First-principles data

* InGa2N3 (Cmc21), (110) surface, 9.9 Å film: SCAN ionization potential 5.71 eV
* ordered In6P3As1.5Sb0.5Bi (P1): DFT-PBEsol density 5.612 g/cm³, mean distance to the nearest neighbour 2.600 Å, lattice constant a 8.667 Å, lattice constant b 9.667 Å, lattice constant c 9.686 Å, mean distance from Sb to its 4 nearest neighbours 2.771 Å
* Cu (copper), neutral interstitial N (N_i), 27-atom simulation cell: DFT-PBEsol density of states within about 0.4 eV of the Fermi level 0.320 states/eV per atom
* SnGe2SeTe2 (P3m1), neutral Te on the Ge site (Te_Ge) (next to 6 Te), 24-atom simulation cell: DFT-r2SCAN (remark: doubtful: the moment doesn't fit the electron count, so bands are partly filled on this k-mesh) net spin moment of the cell 1.667 μB, largest spin moment on one atom 0.429 μB
* LaAgO2 (P63/mmc), (11-20) surface, film thickness 9.6 Å: DFT-r2SCAN ionization potential 4.22 eV
* CoPtSi4 (P4/mmm), (101) surface, 9.6 Å film: DFT-PBEsol density of states within about 0.2 eV of the Fermi level 0.207 states/eV per atom
* Ba2Sn (Pnma), (010) surface, film thickness 11.1 Å: WC electron affinity 2.00 eV
* NiSi (nickel monosilicide), slab cut parallel to the (100) plane, approximately 8 Å thick, with Al on the outermost Si sites: DFT-PBE work function 4.22 eV
* Hf5SiN8 (F-43m), neutral Si on the N site (Si_N) (next to 4 Hf), 28-atom simulation cell: DFT-PBE (remark: doubtful) net spin moment of the cell 0.100 μB, largest spin moment on one atom 0.026 μB
* AsAlO3 (R3m): PBE+D3(BJ) theoretical band gap 3.81 eV
* ZnSiN2 (zinc silicon nitride) (P21/c): DFT-PBE (remark: doubtful) hole mass (harmonic mean over directions) 1.184 m_e
* HgP4 (P21/c), (010) surface, 10.4 Å film: DFT-r2SCAN surface energy 0.72 J/m²
* ordered Sn0.5Ge0.5S0.5Se0.5 (P21/m), 2D form, 1L nanosheet: rev-vdW-DF2 mean distance to the nearest neighbour 2.549 Å, height between the outermost atoms 8.193 Å, lattice constant a 3.985 Å, lattice constant b 4.308 Å
* monoclinic copper germanium sulfide, (010) surface, film thickness 11.2 Å: DFT-PBEsol ionization potential 5.07 eV
* PdTa2Se5, 2D form: DFT-PBE work function 4.98 eV
* ordered Hf0.5Zr0.5Sn2S4Se2 (P1), neutral Se vacancy (V_Se) (site 2 of 4), 36-atom simulation cell: PBE+D3(BJ) (remark: doubtful: the moment doesn't fit the electron count, so bands are partly filled on this k-mesh) theoretical widest gap near the Fermi level 0.213 eV, theoretical gap between filled and empty levels 0.000 eV